Compound	Space group	Case	Method	Lattice thermal conductivity κL of an individual 100 nm crystallite along the a axis [W/m-K]	κL along b in a single 100 nm grain [W/m-K]	κL along c in a single 100 nm grain [W/m-K]
orthorhombic Gd3NbO7	Pnma, #62	at 300 kelvin	r²SCAN	2.1	1.8	1.5
tetragonal BaFScSe2	P4/mmm, #123	at 300 kelvin	r²SCAN	2.9	2.9	6.2
orthorhombic CrO4U	Pbcn, #60	at 600 kelvin	r²SCAN+U	4.6	2.5	4.2
monoclinic MnO5Se	C2/c, #15	at 300 kelvin	r²SCAN+U	4.4	4.8	7.3
monoclinic BaS6Sn3	P21/m, #11	at 300 kelvin	r²SCAN+rVV10	0.67	1.4	0.79
chalcopyrite Sb2SiZn	-	at 300 kelvin	r²SCAN+rVV10	7.3	7.3	5.8
Na3La9O3(BO3)8	P-62m	at 600 K	r²SCAN	1.4	1.4	1.2
trigonal GaO3Si	P-31m, #162	at 600 kelvin	r²SCAN	11	11	4.5
HfH2S	R3m	at 600 K	r²SCAN	8.1	8.1	6.4
monoclinic FRhSe	C2/m, #12	at 300 kelvin	r²SCAN+rVV10	4.1	20	10
LaY3Se6	P21/m	at 300 K	r²SCAN+rVV10	1.4	2.7	1.7
trigonal AsBaO6Rh	P312, #149	at 300 kelvin	r²SCAN	6.3	6.3	2.5